Computed values

## MoH2Cp2 adsorbed on Mo(110) precovered with 11.4 H per nm², periodic surface cell of 1.75 square nanometres
r²SCAN+rVV10//rev-vdW-DF2 results
remark: the same calculation in rev-vdW-DF2 missed its lab check on clean surfaces; an adsorbate's ring lies on the surface, and has nearly left its metal; an adsorbed state may be short-lived; it may split as it lands
change in adsorbate binding energy from the clean surface (positive = weakened, negative = strengthened): 1.08 eV

## O₃* on hfac-precovered Rh(211) (1.7 hfac/nm²), 1.78 nm² cell, hfac: hexafluoroacetylacetonate
rev-vdW-DF2 results
remark: this method missed its lab check on clean surfaces; it may split as it lands; an adsorbed state may be short-lived; the layer has a lower arrangement that the search missed; the search may have missed a lower arrangement of the layer; the clean surface's cell may differ in width
change in adsorbate binding energy from the clean surface (positive = weakened, negative = strengthened): 0.03 eV

## CH₃CHI adsorbed on Ru(0001) precovered with 3.1 Me-amd per nm², 1.59 nm² cell, Me-amd: N,N'-dimethylacetamidinate
r²SCAN+rVV10//rev-vdW-DF2 results
remark: the same calculation in rev-vdW-DF2 missed its lab check on clean surfaces; the clean surface's cell may differ in width
change in adsorbate binding energy from the clean surface (positive = weakened, negative = strengthened): 0.66 eV

## SiH2I adsorbed on Si-terminated CoSi2(111) precovered with 2.7 Me-amd per nm², 1.49 nm² cell, Me-amd: N,N'-dimethylacetamidinate
RPBE//rev-vdW-DF2 results
remark: the same calculation in rev-vdW-DF2 missed its lab check on clean surfaces; an adsorbed state may be short-lived; the layer has a lower arrangement that the search missed; the clean surface's cell may differ in width
change in adsorbate binding energy from the clean surface (positive = weakened, negative = strengthened): 0.39 eV

## atomic Cl adsorbed on Ni/Si-terminated NiSi(111) precovered with 1.3 iPr-amd per nm², 1.54 nm² cell, iPr-amd: N,N'-diisopropylacetamidinate
RPBE//rev-vdW-DF2 results
remark: the same calculation in rev-vdW-DF2 missed its lab check on clean surfaces; the clean surface's cell may differ in width
change in adsorbate binding energy from the clean surface (positive = weakened, negative = strengthened): 0.07 eV

## SiH₂I adsorbed on a Co/Si-terminated CoSi(100) slab already carrying 1.3 iPr-amd per nm², 1.56 nm² cell, iPr-amd: N,N'-diisopropylacetamidinate
r²SCAN+rVV10//rev-vdW-DF2 results
remark: the same calculation in rev-vdW-DF2 missed its lab check on clean surfaces; the slab's lower magnetic state isn't used; the clean surface's cell may differ in width
change in adsorbate binding energy from the clean surface (positive = weakened, negative = strengthened): -0.12 eV

## adsorbed SiH₃SiH₂SiH₂ on the Si-terminated tetragonal-phase MoSi₂(112) slab with a preadsorbed (CH₃)₃CN coverage of 2.4 nm⁻², periodic surface cell of 1.65 square nanometres
optB88-vdW//rev-vdW-DF2 results
remark: the same calculation in rev-vdW-DF2 missed its lab check on clean surfaces; the clean surface's cell may differ in width
change in adsorbate binding energy from the clean surface (positive = weakened, negative = strengthened): 0.55 eV

## SiH₃CH₃ adsorbed at 13.4 Si nm⁻² precoverage on the Ni-terminated δ-Ni₂Si(100) surface (axes b<a<c), periodic surface cell of 1.05 square nanometres
optB88-vdW//rev-vdW-DF2 results
remark: the same calculation in rev-vdW-DF2 missed its lab check on clean surfaces; it may split as it lands; it binds differently on the clean surface
change in adsorbate binding energy from the clean surface (positive = weakened, negative = strengthened): 1.21 eV